Computed values

Crystal; Space group; System; Functional; N(E) within ~0.4 eV of E_F [states/eV per atom]
La6YS8; I4/mmm; neutral S vacancy (5-fold site), 30-atom cell; BEEF-vdW; 0.608
PdAgCu4Sn2; Pm; neutral antisite Sn on the Cu sublattice (Sn(Cu)) (site 1 of 4), 32-atom simulation cell; GGA-PBEsol; 0.280
HfTa2Si2; P4/mbm; -; HSE; 0.200
LaGa3; P63/mmc; -; GGA-PBEsol; 0.321